Calculated properties

DFT (r2SCAN) gives interfacial P occupying Ge or Si lattice sites in the SiO2/Si0.75Ge0.25(001) heterostructure (1.66×10¹⁴ per cm²) (remark: a nearly equal site gives another shift; an idealized interface; this method failed its lab check) a ΔE_seg (Si0.75Ge0.25 bulk → interface) of -0.06 eV.
DFT (r2SCAN) predicts that interfacial Sc occupying Al or Ga lattice sites in the AlN/GaN(0001) heterostructure (2.85×10¹⁴ per cm²) has a ΔE_seg (GaN bulk → interface) of -0.09 eV, a ΔE_seg (AlN bulk → interface) of 0.05 eV, a partition energy E_part (in AlN − in GaN) of -0.14 eV and a shift of the VBO and CBO (AlN − GaN) of -0.02 eV.